Calculated properties

## SrC2 (strontium dicarbide) [C2/m], using the CaC2 cell parameters
HSE06 results
theoretical smallest direct gap: 3.511 eV

## CdZnTe2 [P-4m2]
GW (G0W0@HSE06) results
theoretical smallest direct gap: 2.039 eV

## K2Pd3Se4 [Fmmm]
r²SCAN+D3(BJ) results
theoretical smallest direct gap: 0.915 eV

## SrBe2P2 [P-3m1]
r²SCAN results
theoretical smallest direct gap: 1.421 eV